Q: What does r²SCAN (Freysoldt) give for fourfold vacancy beside Al in HfO2, 3 nm on 1.6 nm of SiO2?
A: The log₁₀ of the V_th drift in mV is -0.381, the decimal logarithm of the gate current per unit area in amperes per square centimetre is -3.53 and the log₁₀ of the random telegraph noise (RTN) in µV is 2.86.